Be4Nb3TaB4(103) surface (Pmm2) | r2SCAN | surface energy σ 3.59 J m⁻²